DFT results

YSc$_{3}$Al$_{2}$N$_{6}$ (C2) by GGA-PBE => electron band mass 0.32 m₀
Ti3Al5 (Pmmm), +2% uniaxial strain along [100] by GGA-PBEsol => mean atomic volume 15.8 Å³ per atom
Fe$_{2}$PtCo (Pmmm) by RPBE (remark: doubtful: it relaxed to a cell whose proportions differ from the given one's by over 8%) => density of states N(E) averaged over approximately E$_{F}$ ± 0.2 eV 1.023 states/eV per atom, avg. Fermi velocity v$_{F}$ 2.883 10⁵ m/s, spin polarization P close to the Fermi level -73.17 %, highest spin moment of any atom 2.957 Bohr magnetons
TaAl (R-3m) by GGA-PBE => ρ 9.941 g/cc, mean nearest-neighbour distance 2.891 Å, a 2.923 Å, lattice constant c 14.08 Å, average Ta-site bond length (12 nearest neighbors) 2.907 Å
GeBiGaS4 (R3m) by LDA => mean atomic volume 20.1 Å³ per atom
SnSi$_{2}$ (I4/mmm) by SCAN (remark: doubtful: it includes the strain energy of another functional's geometry) => energy relative to the Imm2 phase 416.6 meV per atom
MoRu2Al (Fm-3m) by GGA-PBE => density of states N(E) averaged over approximately E$_{F}$ ± 0.2 eV 0.968 states/eV per atom, avg. Fermi velocity v$_{F}$ 2.390 10⁵ m/s, G$_{VRH}$ 85.49 GPa, Young's modulus (Voigt–Reuss–Hill average) 229.5 GPa, elastic tensor component C$_{11}$ 321.5 GPa, elastic tensor component C$_{12}$ 203.3 GPa
Zn$_{2}$SnSiO$_{6}$ (R3), (0001) biaxial strain, ε = +0.8% by GGA-PBEsol => mean atomic volume 10.3 Å³ per atom
Rb$_{2}$Mn$_{2}$FeO$_{4}$ (C2/c) by r²SCAN => net magnetic moment μ 0.00 μB/atom
SnGe$_{3}$O$_{8}$ (C2/m), constrained to the SnSi$_{3}$O$_{8}$ lattice by LDA (remark: doubtful) => hole effective mass m$_{h}$* harmonically averaged over directions 1.681 m₀
Sr$_{3}$HfTiO$_{7}$ (I4mm) by PET-OMAD-S (machine-learned potential) => mean atomic volume 13.6 Å³ per atom
AuLiTe$_{4}$ (P2/c) by r²SCAN => hole effective mass m$_{h}$* harmonically averaged over directions 0.418 m₀
Ti$_{5}$Nb (Pmmm), (010) biaxial strain, ε = -1.2% by PET-MAD-S 1.6 (machine-learned potential) (remark: doubtful: it relaxed to a cell whose proportions differ from the given one's by over 8%) => mean atomic volume 17.5 Å³ per atom
Pb5Si3C2 (Cm) by r2SCAN+SOC => density of states N(E) averaged over approximately E$_{F}$ ± 0.2 eV 0.371 states/eV per atom
YSc2AlN4 (R3m) by r²SCAN => electron band mass 0.30 m₀
Ta3NbC2N2 (P3m1), +2% uniaxial strain along [0001], other dimensions held by LDA => calculated band-gap energy 0.00 eV
SrAl$_{2}$TiO$_{6}$ (R32) by HSE => calculated band-gap energy 3.04 eV
YSc$_{5}$N$_{6}$ (Pmmm), (001) biaxial strain, ε = -3% by GGA-PBE => calculated band-gap energy 0.00 eV
Ge$_{2}$ZrSnO$_{6}$ (R3m), (10-10) biaxial strain, ε$_{∥}$ = +2%, ε$_{⊥}$ = 0 by MACE-MPA-0 (machine-learned potential) => energy relative to the unstrained structure 7.096 meV per atom, avg. in-plane stress (+ = tension) 3.691 GPa
PbCaZrSnO$_{6}$ (F-43m) by vdW-DF-C09 => mean atomic volume 13.8 Å³ per atom
CuZn2As2O8 (P-1), +2.25% biaxial strain in the (010) plane by MACE-MPA-0 (machine-learned potential) => energy relative to the unstrained structure 4.107 meV per atom, avg. in-plane stress (+ = tension) 2.224 GPa
Mo4S5SeTe2 (P3m1), -1.5% biaxial strain in the (0001) plane by rev-vdW-DF2 => relative change in the (0001) interplanar spacing 0.659 %
γ-MoC (P-6m2) by BLYP => mean atomic volume 10.9 Å³ per atom
ErNi4Ag (F-43m) by GGA-PBEsol (remark: doubtful: the run may have ended in a false, metastable or unconverged electronic or spin state) => ΔH$_{f}$ -0.20 eV atom⁻¹